Calculated properties

* amorphous Ga-Zn mixed oxide with a molar Ga-to-Zn ratio of 1:2, O atom (bonded to 4 Zn; 3.64 Å from the defect) at an O vacancy holding one H (charge +1; as H on metal; the missing O was bonded to 1 Ga and 3 Zn; nearest metals Ga at 1.7 Å, Zn at 2.2 Å, Zn at 2.3 Å, Zn at 2.6 Å and Zn at 3.4 Å): HSE06 on r2SCAN geometries (remark: such values missed their lab check; a learned potential made the glass) nuclear quadrupole coupling constant C_Q of ¹⁷O 2.41 MHz
* amorphous In-Ga mixed oxide with a molar In-to-Ga ratio of 1:2, O atom (bonded to 2 In and 1 Ga; 3.50 Å from the defect) at an O vacancy holding one H (charge -1; as H on metal; the missing O was bonded to 2 In and 1 Ga; nearest metals In at 1.6 Å, Ga at 1.8 Å, In at 2.5 Å, Ga at 3.1 Å and Ga at 3.3 Å): HSE06 on r2SCAN geometries (remark: such values missed their lab check; a learned potential made the glass; metals trap two of the electrons, and in HSE06 such forms are almost never as stable as charge +1) nuclear quadrupole coupling constant C_Q of ¹⁷O 5.63 MHz